Within DFT-LDA, CrRh2 [Immm, No. 71] (in the MoRh2 lattice) is found to have a calculated bandgap of 0.00 eV.
Within r2SCAN meta-GGA, rhombohedral perovskite cesium germanium iodide is found to have a min. optical phonon freq. at Γ (imag. as negative) of 25.91 cm⁻¹.